Q: What does scalar-relativistic r²SCAN give for an isolated pair of neutral Te and Au atoms (lowest electronic state found, spin-unrestricted)?
A: The net number of unpaired spins at a separation of 1.5 Å is 1, the net number of unpaired spins at a separation of 1.6 Å is 1, the net number of unpaired spins at a separation of 1.8 Å is 1, the net number of unpaired spins at a separation of 2 Å is 1, the net number of unpaired spins at a separation of 2.2 Å is 1 and the net number of unpaired spins at a separation of 2.4 Å is 1.

Task: estimate the PBEsol ΔSCF on r²SCAN+rVV10 geometries result for a C atom (bonded to H, N and C; one of 2 alike) of intact adsorbed pyridine on Si(100)-p(2×2) (clean, buckled dimers) (areal coverage of 0.85 per square nanometer) (remark: less sure, as electrons probably drifted into a level that the hole pulls down).
Answer: binding energy E_b of the carbon 1s level with respect to the vacuum level of the surface without adsorbates (calibrated to one measured line) 290.79 eV

Task: estimate the PBE0-D3(BJ)//ωB97X-D3(BJ) result for the gas-phase dissociative electron attachment e⁻ + SiMe3(CH2tBu) → SiMe2(CH2tBu)⁻ + CH3 (remark: not checked against measurements).
Answer: thermodynamic threshold energy at 0 K 2.87 eV

Q: What does HSE06 on r²SCAN+rVV10 geometries give for rock salt Al0.67Sc0.33N with B on 8.33% of the cation sites (stress-free, one quasi-random Al28Sc16B4N48 cell) (remark: not checked against measurements)?
A: The valence band offset relative to the wurtzite phase (anion-aligned) is 0.29 eV and the ΔCBM vs. wurtzite, anion alignment is -0.55 eV.

Task: estimate the HSE06 result for a pair made of tungsten at the hafnium position and a missing hafnium atom in baddeleyite-type HfO2 (most stable configuration of each charge state) (remark: not checked against measurements).
Answer: relaxation volume of the defect with charge -2, electron chemical potential at the VBM 0.3 Å^3, ΔV_rel (q = -2, E_F = E_C) 0.2 Å^3, change in formation energy per unit tensile biaxial strain in the (001) plane for charge state -2 with the Fermi level at the valence band maximum -96 meV/% and rate of change of formation energy with axial tensile strain, stress applied along [100] only, charge -2, electron chemical potential at the valence band maximum -102 meV/%

Q: What does transition-state theory on r²SCAN+rVV10 give for the reaction Ta(NMe2)5 → Ta(NMe2)4* + NMe2* (dissociative adsorption) on bare Ru(0001) surface (lateral cell area of 1.01 nm²) (remark: this method missed its lab check on barriers; crowded by its periodic images)?
A: The base-10 logarithm of the rate constant (s⁻¹) at 100 °C, with the adsorbed state as the initial state is 7.6, the base-10 logarithm of the rate constant (s⁻¹) at 200 °C, with the adsorbed state as the initial state is 8.7, the base-10 logarithm of the rate constant (s⁻¹) at 300 °C, with the adsorbed state as the initial state is 9.5 and the base-10 logarithm of the rate constant (s⁻¹) at 400 °C, with the adsorbed state as the initial state is 10.1.

Task: estimate the HSE06 ΔSCF on r²SCAN+rVV10 geometries result for a C atom (bonded to 3 H and C) of gaseous butanal (one molecule in free space).
Answer: binding energy E_b of the carbon 1s level with respect to the vacuum level on a scale anchored to one measured peak 290.80 eV and C 1s binding energy shift relative to C bonded to 4 H in gas-phase CH4 -0.04 eV

Q: What does ωB97M-V/SMD//B3LYP-D4 with 12 explicit outer waters plus a DLPNO-CCSD(T) correction found without them give for the aqueous complexation reaction [Zn(H2O)6]2+ + CH4N2O = [Zn(CH4N2O)(H2O)5]2+ + H2O (ligand, in any protonation state: urea) (remark: the same calculation in ωB97M-V/SMD missed its lab check; the method's mean absolute error on like measurements is 2.3 log units)?
A: The lg K for complex formation at 25 °C is 0.1.